Calculated properties

compound  system  method  remark  ΔM_spin of the FM slab upon adsorption [μB per molecule]
bare Co(0001)  ordered monolayer of the phosphonic acid C2H7O3P (R-PO(OH)2 → RPO3H* + ½ H2, R = ethyl), 3.17 molecules per nm², 1 per cell  optB88-vdW on rev-vdW-DF2 geometries  not checked against measurements; uncertain by about 0.2 μB  0.0